- LaLuSc2O6 (I-42m, tetragonal): r2SCAN lattice constant a 5.609 Å, lattice constant c 8.016 Å, density 6.582 g/cm³, mean distance to the nearest neighbour 2.121 Å
- ScInAlN3 (Cm, monoclinic), -2.4% biaxial strain in the (001) plane: PBEsol lattice constant a 17.36 Å, lattice constant b 3.292 Å, lattice constant c 5.416 Å, density 4.910 g/cm³, mean distance to the nearest neighbour 1.982 Å, shortest distance from N to its first shell of neighbours 1.881 Å
- GaAlBN3 (P3m1, trigonal), at 1.5 GPa: PBE lattice constant a 2.985 Å, lattice constant c 14.64 Å, density 4.396 g/cm³, mean distance to the nearest neighbour 1.739 Å, shortest distance from B to its first shell of neighbours 1.513 Å, longest distance from B to its first shell of neighbours 1.515 Å
- LiMnRhO4 (Imma, orthorhombic), +1% uniaxial strain along [100]: PBEsol lattice constant a 5.774 Å, lattice constant b 6.066 Å, lattice constant c 8.143 Å, density 5.328 g/cm³, mean distance to the nearest neighbour 1.929 Å, shortest distance from Mn to its first shell of neighbours 1.895 Å